Calculated properties

Ti4TaN4 (space group I4/m) by r²SCAN => spread of the superconducting gap over the Fermi surface in r2SCAN 60 %, coherence length without defects in r2SCAN 151 nm, London penetration depth without defects in r2SCAN 70 nm, product of λ and the phonons' mean square energy in r2SCAN 951 meV², logarithmic mean energy of the phonons that couple in r2SCAN 33.1 meV
RuMo2Se4 (space group P-1) by r²SCAN => net magnetic moment 0.00 μB per atom
NaGeTe2 (space group P-1) by an optimally tuned hybrid with spin-orbit coupling => calculated band gap 1.60 eV
B2 RuAl (space group Pm-3m) by revTPSS => density 8.04 g/cm³, states at Fermi level 0.80 per eV per atom [expt.: density 7.87 g/cm³ (CsCl type (B2), theoretical density)]
SrHfGeO5 (space group C2/c) by HSE06 => volume 14.1 Å³ per atom
W3Ni2N(1 1 1) surface (space group P4132), no spin by r²SCAN => surface energy 3.09 J/m²
PuIr3B2 (space group P6/mmm) by r²SCAN => depth of absorption at 30.4 nm by TDDFT 13.2 nm, depth of absorption at 58.4 nm by TDDFT 5.5 nm, reflectance at 30.4 nm by TDDFT 2.47 %, reflectance at 58.4 nm by TDDFT 18.7 %
Pd5Se4(1 0 -1) surface (space group P21/c) by r²SCAN => surface energy 0.72 J/m²
Y3GeO7 (space group C2221) by r²SCAN => bulk modulus 160 GPa
HfZrC2 (space group P4/mmm) by r²SCAN => shear modulus 184 GPa, Young's modulus 439 GPa
Sr2Au9Zn3 (space group C222), (113) surface by r²SCAN+rVV10 => surface energy 1.04 J/m²
RuCu2Ga7(1 0 2) surface (space group P4/mnc) by r²SCAN => surface energy 1.06 J/m²
LiTi3Te6 (space group P-31m) by LDA => density 6.37 g/cm³, energy above competing phases 6 meV/atom, states at Fermi level 0.58 per eV per atom
CaPtF6 (space group R-3) by r²SCAN+rVV10 => density 5.21 g/cm³, energy above competing phases -84 meV/atom, cohesive energy 4.31 eV/atom [expt.: density 4.86 g/cm³ (LiSbF6 type, powder)]
Mg2ZnN2 (space group I4/mmm) by r²SCAN => density 3.97 g/cm³, energy above competing phases 62 meV/atom, cohesive energy 3.50 eV/atom
Ag5Hg4P8Cl5 (space group C2/m) by HSE06, with r²SCAN's spin-orbit correction => calculated band gap in the photodiode 1.93 eV
Sc6WO12 (space group R-3), temperature: 300, grain: 20, mass of: Sc, mass: 114.8 by Boltzmann equation in r²SCAN, with Sc's mass set to 114.8 => share of the lattice thermal conductivity that is tunnelling between modes at 300 K by the Boltzmann equation in r2SCAN, with one element's mass changed 12.79 %, share of the heat-carrying phonons' scattering that is by four-phonon collisions at 300 K by the Boltzmann equation in r2SCAN, with one element's mass changed 9.4 %, free path beyond which half of the heat is carried at 300 K by the Boltzmann equation in r2SCAN, with one element's mass changed 57.2 nm, lattice thermal conductivity along a at 300 K by the Boltzmann equation in r2SCAN, with one element's mass changed 4.41 W/(m K), lattice thermal conductivity along b at 300 K by the Boltzmann equation in r2SCAN, with one element's mass changed 4.41 W/(m K), lattice thermal conductivity along c at 300 K by the Boltzmann equation in r2SCAN, with one element's mass changed 5.96 W/(m K)
SrSc2Te4 (space group Pnma), gap: own, wavelength: 589, thickness: 500 by r²SCAN => calculated height of the onset of absorption above the band gap 0.50 eV, calculated Kane energy of the transition across the least direct gap 0.00 eV, refractive index at 589 nm 3.77, birefringence at 589 nm 0.429
Ba2MnSi2O7 (space group P-421m) by r²SCAN+U => shear modulus 38 GPa, Young's modulus 100 GPa
RbSmS2 (space group R-3m) by a photodiode's simulation (drift-diffusion, with HSE06's gap and AMSET on r²SCAN's bands) => bandwidth-efficiency product 0.00 GHz, quantum efficiency at 580 nm 0.00 %
Ag2MgSnS4 (space group P-42m) by HSE06 => least vertical distance from the electrons' band to the next, near its edge, in HSE06, up to 5 eV 1.83 eV
ilmenite-type CuVO3 (space group R-3) by Boltzmann equation in r²SCAN+U => share of the lattice thermal conductivity that is tunnelling between modes at 300 K by the Boltzmann equation in r2SCAN+U 15.24 %, ratio of the lattice thermal conductivity in r2SCAN+U at 300 K in the best direction to that in the worst 1.9, lattice thermal conductivity in r2SCAN+U at 300 K in the worst direction 2.20 W/(m K), mean width of the phonons, as a share of their frequency, in r2SCAN+U at 300 K 4.7 %, mean lattice thermal conductivity at 300 K by the Boltzmann equation in r2SCAN+U 3.52 W/(m K)
SrZn2P2 (space group P-3m1) by ensemble Monte Carlo (on r²SCAN's valleys corrected by HSE06) => mean velocity of electrons over their first 50 nm at 100 kV/cm 1.14 10⁷ cm/s, drift velocity of electrons at 100 kV/cm 1.13 10⁷ cm/s
jacobsite (MnFe2O4), (3 1 1) facet by r²SCAN+U => surface energy 1.44 J/m²